Simulation summary

| compound | space group | theory | result |
|---|---|---|---|
| AuAg2Cs3Cl6 | C2/m | HSE06 | calculated smallest direct gap 4.886 eV; shear modulus (Hill average) 1.14 GPa; Young's modulus (Hill average) 3.25 GPa; Poisson's ratio (Hill average) 0.429; longitudinal speed of sound in a polycrystal 1.794 km/s; transverse speed of sound in a polycrystal 0.634 km/s |
| AlCu2BSe4 | I-4 | WC | electron effective mass 0.13 m_e |